{"formula": "surface reaction CHCHC_ads → CHC_ads + CH_ads on Mo₅Si₃(110), Si termination", "xc": "rev-vdW-DF2", "remark": "not checked against measurements", "reaction energy (each species adsorbed separately) [eV]": 0.10}